Simulation summary

r²SCAN gives Na_Zn in stannite CZTS (1 in 4) a length of lattice vector a of 5.451 angstrom, a c-axis length of 10.88 angstrom, a ⟨d⟩ from the doped site to its 4 NNs of 2.572 angstrom and a change in average atomic volume of 1.998 %.
LDA gives C_Ge (site 1 of 3) in orthorhombic ordered Ge₀.₇₅Si₀.₂₅ (space group Pmma, #51) (1 in 24) (remark: doubtful: it includes the strain energy of another functional's geometry) an energy of substitution of 2.31 eV.